Q: What does r2SCAN meta-GGA give for a (10-10)-oriented hexagonal CaAgBi surface in P63mc, No. 186 (thickness t = 4.2 Å)?
A: The mean distance to the nearest neighbour is 2.879 Å, the distance between the film's outermost nuclei is 2.640 Å and the shortest distance between two atoms is 2.742 Å.

Task: estimate the DFT (PBEsol) result for a thin film exposing the (001) face of KHgSe (thickness ≈ 7 Å, indices referred to the ordered cell, Tl substituted for the outermost K).
Answer: mean distance to the nearest neighbour 2.911 Å, height between the outermost atoms 3.909 Å and distance from a replaced site to the nearest atom of the rest of the film 3.207 Å

Task: estimate the DFT (PBEsol) result for a thin film exposing the (010) face of Sc3Sb2Te (t_film ≈ 12 Å, surface ∥ parent {110}_cubic, outermost Sb → Nb).
Answer: mean distance to the nearest neighbour 2.894 Å, height between the outermost atoms 11.12 Å and distance from a replaced site to the nearest atom of the rest of the film 2.997 Å

Q: What does DFT (PBEsol) give for a thin film exposing the (100) face of Fe5Rh (thickness ~13 Å, Ni replacing the outermost Fe atoms)?
A: The mean distance to the nearest neighbour is 2.414 Å, the height between the outermost atoms is 11.28 Å and the distance from a replaced site to the nearest atom of the rest of the film is 2.339 Å.

Task: estimate the DFT (PBEsol) result for a thin film exposing the (100) face of Ru2Co3 (t_film ≈ 11 Å, surface ∥ parent {211}_cubic, outermost Ru → Ag) (remark: doubtful).
Answer: mean distance to the nearest neighbour 2.462 Å, height between the outermost atoms 10.46 Å and distance from a replaced site to the nearest atom of the rest of the film 2.662 Å

Task: estimate the r2SCAN meta-GGA result for the (001) surface of Ni2HfSi in Pmma (6.0 Å film).
Answer: mean distance to the nearest neighbour 2.392 Å, distance between the film's outermost nuclei 4.191 Å and shortest distance between two atoms 2.306 Å

Q: What does r2SCAN meta-GGA give for a (10-10)-oriented hexagonal ScCo2 surface in P63/mmc, No. 194 (thickness t = 12.4 Å)?
A: The mean distance to the nearest neighbour is 2.513 Å, the distance between the film's outermost nuclei is 11.35 Å and the shortest distance between two atoms is 2.305 Å.

Task: estimate the r2SCAN meta-GGA result for a (1 0 0)-oriented tetragonal NbIr2Cu surface in I4/mmm, No. 139 (thickness t = 5.9 Å).
Answer: mean distance to the nearest neighbour 2.624 Å, distance between the film's outermost nuclei 4.143 Å and shortest distance between two atoms 2.607 Å

Task: estimate the r2SCAN meta-GGA result for a (1 1 0)-oriented cubic Rh2NiGe surface in Fm-3m, No. 225 (thickness t = 4.2 Å).
Answer: mean distance to the nearest neighbour 2.506 Å, distance between the film's outermost nuclei 2.230 Å and shortest distance between two atoms 2.493 Å

Task: estimate the HSE06 hybrid DFT result for a (0 0 1)-oriented orthorhombic Ra2PdO3 surface in Immm, No. 71 (thickness t = 13.5 Å).
Answer: mean distance to the nearest neighbour 2.288 Å, distance between the film's outermost nuclei 10.85 Å and shortest distance between two atoms 2.027 Å

Q: What does DFT (PBEsol) give for a (100) film of YInGaN3 (about 11 Å thick (on the ordered crystal's own axes), with As for the outermost N)?
A: The mean distance to the nearest neighbour is 2.126 Å, the height between the outermost atoms is 10.88 Å and the distance from a replaced site to the nearest atom of the rest of the film is 2.422 Å.

Q: What does r2SCAN meta-GGA give for a (0 1 0)-oriented monoclinic ordered In0.25Ga0.25Al0.5P0.5Sb0.5 surface in Cm, No. 8 (thickness t = 4.1 Å)?
A: The mean distance to the nearest neighbour is 2.402 Å, the distance between the film's outermost nuclei is 3.768 Å and the shortest distance between two atoms is 2.288 Å.